DFT results

According to PBEsol, Al on Nb's site at the 1/2⟨111⟩ screw dislocation in Nb in Im-3m (Burgers vector 1/2⟨111⟩, line along ⟨111⟩, one defect per 8.5 Å of line) (remark: the same calculation in r2SCAN missed its lab check in other metals) has an E$_b$ to the dislocation, positive if attractive of 0.03 eV.
At the r²SCAN level, interstitial W at the perfect screw dislocation in Si in Fd-3m (Burgers vector 1/2⟨110⟩, line along ⟨110⟩, core structure: glide set, reconstructed with a double period, one defect per 15.4 Å of line) (remark: this method missed its lab check) shows a binding energy to the dislocation (positive = attractive) at a Fermi level 0.21 eV above the VBM of 0.92 eV and a binding energy to the dislocation (positive = attractive) at a Fermi level 0.57 eV above the VBM of 0.92 eV.
At the r²SCAN level, lithium interstitial at an a-type edge dislocation threading along [0001] in SiC in P6$_3$mc (4H polytype, Burgers vector 1/3⟨11-20⟩, line along [0001], glide plane (1-100), lowest core structure found, one defect per 10.1 Å of line) (remark: this method missed its lab check in Si; the clean core has a lower form, which was corrected for; may not be converged with the cell's size; a better reconstructed core would probably bind less) shows a binding energy to the dislocation (positive = attractive) at a Fermi level 0.69 eV above the VBM of 2.32 eV and a binding energy to the dislocation (positive = attractive) at a Fermi level 1.38 eV above the VBM of 3.16 eV.
According to r²SCAN, Ga-site Mn at the Ga-core Frank partial dislocation of vacancy character in GaAs in F-43m (Burgers vector 1/3⟨111⟩, line along ⟨110⟩, fault plane (111), lowest core structure found, one defect per 16.0 Å of line) (remark: this method missed its lab check in Si; includes the potential of a charged line, which depends on the cell) has a binding energy to the dislocation (positive = attractive) at a Fermi level 0.09 eV above the VBM of 0.69 eV and a binding energy to the dislocation (positive = attractive) at a Fermi level 0.85 eV above the VBM of 0.54 eV.
According to r²SCAN, As on Ga's site at the Ga core of the Lomer edge dislocation in GaP in F-43m (Burgers vector 1/2⟨110⟩, line along ⟨110⟩, glide plane (001), core structure: 5/7 ring, one defect per 15.4 Å of line) (remark: this method missed its lab check in Si; the crystal between the cell's cores is strongly sheared) has a defect–dislocation binding energy for q = 0, positive for attraction of 1.66 eV.
At the r²SCAN level, Zn interstitial at the As-core 90° Shockley partial dislocation in AlAs in F-43m (Burgers vector 1/6⟨112⟩, line along ⟨110⟩, glide plane (111), core structure: glide set, with the double-period reconstruction, one defect per 16.1 Å of line) (remark: this method missed its lab check in Si; the core shifts or is rebuilt, so it depends on the defects' spacing; includes the potential of a charged line, which depends on the cell) shows a binding energy to the dislocation (positive = attractive) at a Fermi level 0.78 eV above the VBM of 1.85 eV and a binding energy to the dislocation (positive = attractive) at a Fermi level 1.18 eV above the VBM of 3.21 eV.
At the r²SCAN on PBEsol geometries level, Cl interstitial at the 1/2⟨110⟩ edge dislocation in Ag in Fm-3m (Burgers vector 1/2⟨110⟩, line along ⟨112⟩, glide plane (111), one defect per 9.9 Å of line) (remark: this method missed its lab check) shows an E$_b$ to the dislocation, positive if attractive of 1.57 eV.
According to HSE06 on r²SCAN geometries, interstitial H at the Ga core of the 90° Shockley partial in GaSb in F-43m (Burgers vector 1/6⟨112⟩, line along ⟨110⟩, glide plane (111), core structure: glide set, with the double-period reconstruction, one defect per 17.3 Å of line) (remark: the same calculation in r2SCAN missed its lab check in Si; includes the potential of a charged line, which depends on the cell; an electronic state is unsure) has a defect–dislocation binding energy for q = +1, positive for attraction of 1.31 eV.